DFT results

compound & case & method & remark & Arrhenius activation energy of the reaction from the adsorbed state at 250 °C [eV] & log10 of the first-order pre-exponential factor for reaction of the adsorbed species in s⁻¹ at 250 °C & log10[k(250 °C)/s⁻¹] for the adsorbed precursor state reacting & log10 kr (reverse reaction, kr in s⁻¹) at 250 °C & base-10 logarithm of the reactive sticking coefficient, 250 °C \\
\hline
amorphous SiO2 with 4.1 OH/nm² & reaction O-H* + SiMe2(nBu)(NMe2) → O-SiMe2(nBu)* + HNMe2 (SiMe2(nBu)(NMe2) = butyl(dimethylamino)dimethylsilane), lateral cell area 1.45 nm², under 10 Pa of gas & transition-state theory on r2SCAN+rVV10 & this method missed its lab check on sticking probabilities; one patch of a glass that a learned potential made; the slab has a lower form; with estimated vibrations & 0.65 & 11.9 & 5.5 & 6.5 & -3.1 \\